DFT results

With Stillinger-Weber (force field), we obtain for Zn2SeTe [P3m1] an elastic constant C44 of 28.30 GPa.